CaIn2P2 (P63/mmc), neutral In vacancy
functional: r2SCAN+rVV10
change of the net moment by a vacancy: 0.00 μB

Li4Nb2Ni3O16Sn3 (Cm, no. 8), neutral V_O
functional: r2SCAN+U
change of the net moment by a vacancy: 0.00 μB

Ti5Nb2O14 (Cmmm), neutral O vacancy
functional: r²SCAN
change of the net moment by a vacancy: 2.73 μB

AgHg2GaS4 (I-42m), neutral Ag vacancy
functional: r²SCAN
change of the net moment by a vacancy: 0.00 μB

C3GaZr4 (P6_3/mmc, no. 194), neutral V_C
functional: r²SCAN
change of the net moment by a vacancy: 0.00 μB

NiGeO2 (P21), neutral O vacancy
functional: r2SCAN+U
change of the net moment by a vacancy: 0.00 μB

In3S6Sc (I4_1/amd, no. 141), neutral V_S
functional: r²SCAN
change of the net moment by a vacancy: 0.00 μB

O6Ti2Zr (P4_2/mnm, no. 136), neutral V_Zr
functional: r²SCAN
change of the net moment by a vacancy: 0.00 μB

wurtzite-derived GeMgN2, neutral V_Mg
functional: r²SCAN
change of the net moment by a vacancy: 2 μB

CdN4Zr6 (Cmcm, no. 63), neutral V_N
functional: r²SCAN
change of the net moment by a vacancy: 0.00 μB

Fe2Ir3 (R-3m), neutral Fe vacancy
functional: r²SCAN
change of the net moment by a vacancy: 2.58 μB

Ca2O4V (Pbam, no. 55), neutral v_V
functional: r2SCAN+U
change of the net moment by a vacancy: -5 μB

AcO3Tm (Pnma, no. 62), neutral V_O
functional: r²SCAN
remark: 4f moments left out
change of the net moment by a vacancy: 0.00 μB

HgC3NH10I3 (P2_1/c, no. 14), neutral V_I
functional: r2SCAN+rVV10
change of the net moment by a vacancy: 1 μB

Bi5Ir2O12 (C2/m, no. 12), neutral V_O
functional: r2SCAN+rVV10
change of the net moment by a vacancy: 0.42 μB

orthorhombic CrVO4 (Cmcm), neutral O vacancy
functional: r2SCAN+U
change of the net moment by a vacancy: 2 μB

Ca2IrO4 (P-62m, no. 189), neutral V_O
functional: r²SCAN
change of the net moment by a vacancy: 0.20 μB

AgAlSe4Sn (I-4, no. 82), neutral V_Se
functional: r²SCAN
change of the net moment by a vacancy: 0.00 μB

AgGaSe4Zn2 (I-42m, no. 121), neutral V_Ag
functional: r2SCAN+rVV10
change of the net moment by a vacancy: 0.00 μB

CuPtZr4 (I422, no. 97), neutral V_Cu
functional: GGA-PBEsol
change of the net moment by a vacancy: 0.00 μB

Cd2CuGaTe4 (I-4, no. 82), neutral V_Cu
functional: r²SCAN
change of the net moment by a vacancy: 0.00 μB

K2Na2NbO12W3 (Pmm2, no. 25), neutral V_O
functional: r²SCAN
change of the net moment by a vacancy: 1.15 μB

AlCd2SbSe2 (P3m1, no. 156), neutral V_Se
functional: r2SCAN+rVV10
change of the net moment by a vacancy: 0.00 μB

AlCa3N3 (P6_3/m, no. 176), neutral V_N
functional: r²SCAN
remark: unsure
change of the net moment by a vacancy: 0.00 μB